| crystal | space group | system | method | remark | result | experiment |
|---|---|---|---|---|---|---|
| RbPbBr₃ | Pm-3m | fixed RbCdBr₃ cell | SevenNet-0 (machine-learned potential) | - | min. optical phonon freq. at Γ (imag. as negative) -44.62 cm^-1 | - |
| SbAlSe₂Te | - | isolated sheet, fixed SbScSe₂Te cell | PET-OMat-S+D3(BJ) (machine-learned potential) | - | min. optical phonon freq. at Γ (imag. as negative) 32.87 cm^-1 | - |
| NaLiBa₂As₂ | P-62m | - | PET-OMat-S (machine-learned potential) | - | min. optical phonon freq. at Γ (imag. as negative) 54.04 cm^-1 | - |
| CuPt-ordered InGaSb2 | R3m | at 2 GPa | DFT-PBEsol | - | min. optical phonon freq. at Γ (imag. as negative) 29.77 cm^-1 | - |
| Ca₂PbCl₆ | P-3m1 | - | DFT-PBE | - | min. optical phonon freq. at Γ (imag. as negative) 45.60 cm^-1 | - |
| 2H-SiC | - | -1.5% [0001] uniaxial strain, lateral dimensions fixed | DFT (LDA) | - | min. optical phonon freq. at Γ (imag. as negative) 263.7 cm^-1 | - |
| Cd₂SSe | P4/mmm | - | PBEsol+SOC | - | min. optical phonon freq. at Γ (imag. as negative) 39.72 cm^-1 | - |
| Ba₂TiNbO₆ | P4/mmm | - | SevenNet-l3i5 (machine-learned potential) | - | min. optical phonon freq. at Γ (imag. as negative) -85.47 cm^-1 | - |
| CaMgTe₂ | P3m1 | (0001) in-plane biaxial strain of +3.6%, no out-of-plane cell relaxation | DFT-PBEsol | - | min. optical phonon freq. at Γ (imag. as negative) 35.59 cm^-1; one-third of the trace of the high-frequency dielectric tensor 4.956; direction-averaged n(0) 2.226 | - |
| HfZr₂TiSe₈ | P-4m2 | - | MACE-MPA-0 (machine-learned potential) | - | min. optical phonon freq. at Γ (imag. as negative) -62.12 cm^-1 | - |
| ErHfC4 | Pmmm | - | PET-OMat-S (machine-learned potential) | - | min. optical phonon freq. at Γ (imag. as negative) -132.2 cm^-1 | - |
| InGaPAs | P3m1 | -3% uniaxial strain along [0001], other dimensions held | DFT-PBE | - | min. optical phonon freq. at Γ (imag. as negative) 48.72 cm^-1 | - |
| Cu2S | P43212 | - | DFT-PBEsol | - | min. optical phonon freq. at Γ (imag. as negative) 53.09 cm^-1 | - |
| Zn2NBr | - | sheet, -1% biaxial strain in its plane | DFT (LDA) | - | min. optical phonon freq. at Γ (imag. as negative) 74.46 cm^-1 | - |
| rutile ZnF₂ | - | strained +2.25% in shear between [001] and [100] | DFT-PBE | - | min. optical phonon freq. at Γ (imag. as negative) 71.13 cm^-1; one-third of the trace of the high-frequency dielectric tensor 2.567; direction-averaged n(0) 1.602 | unstrained ZnF2 (rutile, P42/mnm): refractive index 1.497 (single crystal) |
| Pb₂ZrSnO₆ | P4mm | - | SevenNet-0 (machine-learned potential) | - | min. optical phonon freq. at Γ (imag. as negative) -58.29 cm^-1 | - |
| trigonal Se | P3₂21 | under uniaxial strain of -1.5% in the [1-100] direction | PET-OMAD-S+D3(BJ) (machine-learned potential) | - | min. optical phonon freq. at Γ (imag. as negative) 143.6 cm^-1 | - |
| Ti₃V₂CN₄ | R-3m | - | GFN1-xTB (tight binding) | - | min. optical phonon freq. at Γ (imag. as negative) 103.5 cm^-1 | - |
| TiS₂ | - | isolated sheet | GFN1-xTB (tight binding) | - | min. optical phonon freq. at Γ (imag. as negative) 196.3 cm^-1 | - |
| Sc₃Al₂N₅ | Immm | - | DFT-PBEsol | - | min. optical phonon freq. at Γ (imag. as negative) 142.3 cm^-1 | - |
| wurtzite SiGe | P6₃mc | under uniaxial strain of -2.4% in the [11-20] direction | Tersoff (force field) | - | min. optical phonon freq. at Γ (imag. as negative) 126.6 cm^-1 | - |
| GeSSe | P3m1 | - | PBE+D3(BJ) | - | min. optical phonon freq. at Γ (imag. as negative) 145.7 cm^-1 | - |
| NaInFe4O8 | F-43m | - | MACE-MPA-0 (machine-learned potential) | not the ground state | min. optical phonon freq. at Γ (imag. as negative) 124.1 cm^-1 | - |
| HfSnTiN₃ | P3m1 | - | MACE-MPA-0 (machine-learned potential) | - | min. optical phonon freq. at Γ (imag. as negative) -56.08 cm^-1 | - |